Calculated properties

[MACE-MPA-0 (machine-learned potential)] strontium aluminum niobate (P4/mmm): compression modulus = 158 GPa
[PET-OMat-S (machine-learned potential)] Ni₂LiAsP (Cmcm): compression modulus = 98 GPa